transition-state theory on r2SCAN+rVV10 predicts that the reaction Ge2H6 → GeH2(GeH3)* + H* on amorphous HfO$_{2}$ surface with an OH density of 6.7 nm⁻² (1.19 nm² slab cell, gas phase at 10 Pa) (remark: this method missed its lab check on sticking probabilities; one patch of a glass that a learned potential made; other bonds change too; the product can fall back, so it assumes a further step that takes 1 s; the product is barely a minimum; with estimated vibrations) has a log10(net TOF / s⁻¹) at 150 °C, without competing reactions of -22.5, a log10(net TOF / s⁻¹) at 250 °C, without competing reactions of -20.7, a log10(net TOF / s⁻¹) at 350 °C, without competing reactions of -19.5 and a log10(net TOF / s⁻¹) at 450 °C, without competing reactions of -18.6. transition-state theory on rev-vdW-DF2//r2SCAN+rVV10 predicts that the reaction 2 PC4H10O3* → PC4H10O2* + PC4H9O3* + HO* at a full inhibitor layer of butylphosphonic acid (bound by BuPO3H2 → PC4H10O3* + ½ H2; 5.6 per nm²) on bare TiN(100) (1.78 nm² cell) (remark: r2SCAN+rVV10 missed its lab check on layers' densities and losses; with estimated vibrations) has an Arrhenius activation energy E$_{a}$,f of the forward step, T = 250 °C of 2.62 eV, a log10 of the forward reaction rate constant in s⁻¹, T = 250 °C of -11.9 and a log10(forward TOF / s⁻¹) at 250 °C, without the back reaction of -11.9. r2SCAN+rVV10 predicts that the reaction Si(OH)(OtBu)3 → Si(OH)(OtBu)2* + OtBu* (Si(OH)(OtBu)3 = tris(tert-butoxy)(hydroxy)silane) at a full inhibitor layer of aniline (bound by aniline → C6H6N* + ½ H2; 1.9 per nm²) on clean (0001) facet of Ru (1.57 nm² supercell) (remark: not checked against measurements; from a constrained structure, not a true saddle; the inhibitors move aside, over an unknown barrier) has a transition-state energy referenced to the reactants at infinite separation of 2.57 eV, an activation barrier relative to the adsorbed state of 4.14 eV and an increase in TS energy caused by the inhibitor, relative to the uninhibited surface, each at its best site of 4.00 eV. transition-state theory on r2SCAN+rVV10 gives MoCl5 adsorbed on a full inhibitor layer of imidazole (bound by imidazole → C3H3N2* + ½ H2; 6.1 per nm²), less one molecule per cell, on clean (110) facet of W (1.48 nm² supercell) (remark: not checked against measurements; each molecule is taken to wait as the bound ion; the adsorbed precursor is ionized, so this holds only at about one per cell; the inhibitors move aside, over an unknown barrier; with estimated vibrations) an activation energy for molecular desorption from the Arrhenius equation at 400 °C of 3.98 eV, a log10(A$_{des}$ / s⁻¹) for molecular desorption at 400 °C of 16.8, a decadic logarithm of the molecular desorption rate constant in s⁻¹ at 250 °C of -21.5, a decadic logarithm of the molecular desorption rate constant in s⁻¹ at 400 °C of -12.9 and a decadic logarithm of the molecular desorption rate constant in s⁻¹ at 550 °C of -7.5. rev-vdW-DF2//r2SCAN+rVV10 predicts that an inhibitor layer of isopropanol (bound by iPrOH → C3H7O* + ½ H2) on clean (111) facet of Cu (1.48 nm² supercell) (remark: r2SCAN+rVV10 missed its lab check on layers' densities and losses) has a reaction energy per added molecule from 0 to 0.7 per nm² of -0.41 eV. transition-state theory on HSE06-D3(BJ)//r2SCAN+rVV10 predicts that the reaction O-[C6H15Si]* + HfCl4 → O-HfCl3* + [C6H15Si]Cl at a full inhibitor layer of (tert-butyl)(dimethylamino)dimethylsilane (bound by SiMe2(tBu)(NMe2) + H* → SiC6H15* + C2H7N; 2.1 per nm²) on amorphous SiO$_{2}$ surface with an OH density of 4.1 nm⁻² (1.45 nm² slab cell, gas phase at 10 Pa) (remark: not checked against measurements; one patch of a glass that a learned potential made; the slab has a lower form; with estimated vibrations) has a log10 of the first-order rate constant for reaction of the adsorbed species, in s⁻¹, at 250 °C of -11.0.